{"compound": "ZnCdHg4Se2Te4", "space_group": "C2", "method": "r2SCAN", "energy relative to the composition-weighted average of CdHg2SeTe2 and ZnHg2SeTe2 in their C2 forms [meV atom⁻¹]": 1.027}